Computed values

amorphous SiO$_2$ surface with an OH density of 4.1 nm⁻², reaction [CH3O3S]* + Hf(NMe2)4 → NMe2* + [CH3O3S]Hf(NMe2)3 (Hf(NMe2)4 = tetrakis(dimethylamido)hafnium) at a full inhibitor layer of methanesulfonic acid (bound by MeSO3H + OH* → CH3SO3* + H2O; 3.4 per nm²), 1.45 nm² cell, gas at 10 Pa; transition-state theory on rev-vdW-DF2//r2SCAN+rVV10 (remark: not checked against measurements; an unconfirmed saddle; one patch of a glass that a learned potential made; the separated products may be too high; the slab has a lower form; with estimated vibrations); lg(r$_{net}$ / s⁻¹) per site, competing pathways excluded, T = 150 °C -8.3; lg(r$_{net}$ / s⁻¹) per site, competing pathways excluded, T = 250 °C -7.7; lg(r$_{net}$ / s⁻¹) per site, competing pathways excluded, T = 350 °C -7.3
bare Ru(0001), reaction [C6H17N2Si]* + Ru(EtCp)(NC4H4) → EtCp* + [C6H17N2Si]Ru(NC4H4)* (Ru(EtCp)(NC4H4) = (ethylcyclopentadienyl)(pyrrolyl)ruthenium) at a full inhibitor layer of bis(dimethylamino)dimethylsilane (bound by SiMe2(NMe2)2 → SiC6H17N2* + ½ H2; 1.9 per nm²), 1.57 nm² cell, gas at 10 Pa; transition-state theory on optB88-vdW//r2SCAN+rVV10 (remark: not checked against measurements; from a constrained structure, not a true saddle; the final products' energy is unknown; with estimated vibrations); lg(r$_{net}$ / s⁻¹) per site, competing pathways excluded, T = 150 °C -38.6; lg(r$_{net}$ / s⁻¹) per site, competing pathways excluded, T = 250 °C -31.5; lg(r$_{net}$ / s⁻¹) per site, competing pathways excluded, T = 350 °C -26.7